First-principles data

Task: estimate the r²SCAN result for fcc Cu Σ5 (210)[001] symmetric tilt grain boundary with F segregant (substitutional solute on the Cu site, 1.17 atoms nm⁻²).
Answer: d_min(F-Cu) 1.98 angstrom, Bader-analysis charge state of the fluorine solute (negative = electrons gained) -0.77 e and solute-induced expansion normal to the boundary (relative to the clean boundary) -0.02 angstrom